Simulation summary

* SnPt2S2TeSe3, sheet: DFT (PBEsol) alloy formation energy referenced to the corresponding SnPt₂S₂Se₄ and SnPt₂S₂Te₄ sheets 6.062 meV/atom
* SnPt₂S₂Te₂Se₂, freestanding sheet: DFT (PBEsol) alloy formation energy referenced to the corresponding SnPt₂S₂Se₄ and SnPt₂S₂Te₄ sheets 3.788 meV/atom